Bi$_4$TeS$_5$ (C2/m, No. 12)
functional: r2SCAN
electronic part of the relative permittivity (ε$_{el}$): 17.46

CdAl$_4$P$_4$Se (R3m, No. 160)
functional: r2SCANh
electronic part of the relative permittivity (ε$_{el}$): 6.95
frequency of the lowest Γ-point optical mode: 43 cm-1
maximum zone-center phonon frequency with LO-TO splitting: 486 cm-1